{"compound": "ScHfRhZn", "space_group": "P4mm", "system": "(110) surface, 6.9 Å film", "method": "LDA", "theoretical band gap [eV]": 0.00}
{"compound": "NaInSi2O6", "space_group": "C2/c", "method": "HSE12s", "theoretical widest gap near the Fermi level [eV]": 5.963, "theoretical gap between filled and empty levels [eV]": 5.963}
{"compound": "Bi₃SbS₃Te₃", "space_group": "#8", "system": "As incorporated on the S sublattice (next to 3 Bi), 1 out of 9", "method": "HSE06+D3(BJ)", "theoretical widest gap near the Fermi level [eV]": 0.492, "theoretical gap between filled and empty levels [eV]": 0.000}
{"compound": "In₆PSb₅", "space_group": "#5", "system": "(100) surface plane, film thickness 13.6 Å", "method": "r2SCAN", "ionization energy [eV]": 4.80}